Calculated properties

1. single Si adatom on monolayer WS2: GGA-PBEsol (remark: the same calculation in r2SCAN+rVV10 missed its lab check on barriers; the search for paths was incomplete; a saddle lies slightly off the traced path; assumes that the spin changes freely along the path) lowest hopping diffusion barrier 0.217 eV
2. fluorinated monoclinic HfO2(-111), with 18.3 F per nm², C atom (bonded to 3 H and C) of intact adsorbed BuSH, coverage 0.76 per nm²: PBEsol ΔSCF on r2SCAN+rVV10 geometries (remark: not checked against measurements; the surface is metastable, as it has a lower form; a bond of the surface opens) core-level C 1s binding-energy shift (relative to C bonded to 3 H and C in gaseous BuSH) -0.36 eV
3. gaseous RuMe, name: methylruthenium: binary-encounter-Bethe (BEB) theory on G0W0 levels//ωB97X-D3(BJ) (remark: not checked against measurements) maximum total electron ionization cross section σ_max 11.7 Å², energy of the electron-impact ionisation cross-section maximum 65 eV
4. Ni(CH2CHCH2)Cp adsorbed on Ni-terminated δ-Ni2Si(100) (axes b < a < c) precovered with 7.6 H per nm², 1.05 nm² cell: RPBE//rev-vdW-DF2 (remark: the same calculation in rev-vdW-DF2 missed its lab check on clean surfaces; it binds differently on the clean surface) shift in adsorption energy vs. the clean surface (positive if weaker) 1.57 eV
5. cubic Y2O3, vacant yttrium site adjacent to a vacant oxygen site (Va_Y–Va_O), charge -3, on the Y site with 6 O at 2.28 Å, atom: O with 3 Y at 2.13 to 2.24 Å, 2.6 Å from the defect: r2SCAN ΔSCF (remark: such values missed their lab check) binding-energy shift of the O 1s photoemission peak from its position in the defect-free material -1.53 eV, initial-state contribution to the O 1s core-level shift relative to the perfect crystal -1.48 eV, final-state term of the O 1s CLS (referenced to the defect-free bulk) -0.05 eV
6. amorphous oxide of In and Ga in the atomic ratio 1:1, O atom (of a hydroxyl; neighbours Ga at 1.95 Å (which has 5 O), In at 2.16 Å (5 O); H at 0.975 Å; 0.98 Å from the defect) at interstitial H (charge +1; as a hydroxyl; nearest metals Ga at 2.4 Å, Ga at 2.4 Å, In at 2.8 Å, In at 2.9 Å and Ga at 3.0 Å), 1 eV broadening, energy scale calibrated to ZnO's measured peak: LAK with a full core hole on r2SCAN geometries (remark: not checked against measurements; a learned potential made the glass; includes a lasting rearrangement of the glass) absolute height of the 1st of 2 peaks in the oxygen K-edge absorption spectrum 1.05 Mb, O K-edge XAS intensity at the top of peak 2 of 2 (as a cross section) 1.19 Mb
7. gas-phase oxidative addition RhCp + HF → RhHCpF: ωB97X-D3(BJ) partial charge on the product's rhodium atom (Hirshfeld scheme) 0.37 e
8. intermediate in the aqueous cleavage of the Si-Si bond of SiH-Si under the dimer of a nine-atom cage cut from Si(100) and capped with H (a cluster model of silicon) by HF2⁻, 3 further explicit waters, etchant at 1 mol/L, associative path; at this point: adduct: ωB97M-V/SMD//B3LYP-D4 Wiberg bond index (WBI) for the Si-Si bond to the departing group 0.81, IAO partial charge of the central Si 0.36 e, IAO charge on the leaving Si 0.06 e, bond order (Wiberg) of the new Si–F linkage 0.25